compound; symmetry; theory; result
BaZnBe₂F₈; C2/m; r2SCAN; "electron effective mass for density of states calculations 0.60 mₑ; effective density of states in the conduction band at 300 K 1.2e+19 cm^-3; spacing of the two lowest CBs 1.61 eV; effective mass (holes) 24 mₑ; hole DOS effective mass 29 mₑ; N_V (300 K) 3.8e+21 cm^-3"
Rb₂ZnU₃S₈; R3m; r2SCAN+rVV10; "electron effective mass for density of states calculations 4.7 mₑ; effective density of states in the conduction band at 300 K 2.6e+20 cm^-3; energy difference from the first conduction band to the next with the same spin 0.04 eV; absolute energy difference between the majority- and minority-spin conduction band edges 0.90 eV; effective mass (holes) 41 mₑ; hole DOS effective mass 14 mₑ"
SrBi₄Si₃O₁₃; P6₃; r2SCAN; "electron effective mass for density of states calculations 3.8 mₑ; effective density of states in the conduction band at 300 K 1.9e+20 cm^-3; spacing of the two lowest CBs 0.00 eV; effective mass (holes) 2.6 mₑ; hole DOS effective mass 6.9 mₑ; N_V (300 K) 4.5e+20 cm^-3"
PbLuF₅; C2/c; r2SCAN; "electron effective mass for density of states calculations 1.2 mₑ; effective density of states in the conduction band at 300 K 3.4e+19 cm^-3; spacing of the two lowest CBs 0.16 eV; effective mass (holes) 4.5 mₑ; hole DOS effective mass 6.3 mₑ; N_V (300 K) 4e+20 cm^-3"
Sr₂LaPaBi₄; P2/m; r2SCAN+rVV10; "electron effective mass for density of states calculations 5.8 mₑ; effective density of states in the conduction band at 300 K 3.5e+20 cm^-3; spacing of the two lowest CBs 0.00 eV; effective mass (holes) 0.44 mₑ; hole DOS effective mass 0.67 mₑ; N_V (300 K) 1.4e+19 cm^-3"
LiSc2Cl6; R3; r2SCAN; "electron effective mass for density of states calculations 11 mₑ; effective density of states in the conduction band at 300 K 8.9e+20 cm^-3; energy difference from the first conduction band to the next with the same spin 0.03 eV; absolute energy difference between the majority- and minority-spin conduction band edges 0.07 eV; effective mass (holes) 2.9 mₑ; hole DOS effective mass 2.5 mₑ"
Ga₂Al₂GeO₈; C2/m; r2SCAN; "electron effective mass for density of states calculations 0.36 mₑ; effective density of states in the conduction band at 300 K 5.5e+18 cm^-3; spacing of the two lowest CBs 2.04 eV; effective mass (holes) 4.4 mₑ; hole DOS effective mass 5.9 mₑ; N_V (300 K) 3.6e+20 cm^-3"
NdCrS₃; Pnma; r2SCAN; "electron effective mass for density of states calculations 0.53 mₑ; effective density of states in the conduction band at 300 K 9.6e+18 cm^-3; energy difference from the first conduction band to the next with the same spin 0.40 eV; effective mass (holes) 0.57 mₑ; hole DOS effective mass 0.72 mₑ; N_V (300 K) 1.5e+19 cm^-3"